Computed values

Substitutional Fe on the Si site (Fe_{Si}) in Si2ON2 (Cmc2_1, No. 36) (with the pure elements as reservoirs) was studied in r2SCAN with HSE06 band edges (remark: not checked against measurements), where its midgap formation energy equals 3.93 eV and its defect charge state q (EF at midgap) equals -1 e.